Simulation summary

CH3C* on Mo(111), slab area 1.2 × 10⁻¹⁴ cm² per cell by RPBE//rev-vdW-DF2 => ΔEf per adsorbate at 0.8 nm^-2 vs. CH4(g) and H2(g), mean 1.92 eV, ΔEf per adsorbate at 1.7 nm^-2 vs. CH4(g) and H2(g), mean 1.78 eV, ΔEf per adsorbate at 3.3 nm^-2 vs. CH4(g) and H2(g), mean 1.78 eV, ΔEf per adsorbate at 4.2 nm^-2 vs. CH4(g) and H2(g), mean 1.80 eV, ΔEf per adsorbate at 5.8 nm^-2 vs. CH4(g) and H2(g), mean 1.83 eV, ΔEf per adsorbate at 6.7 nm^-2 vs. CH4(g) and H2(g), mean 2.02 eV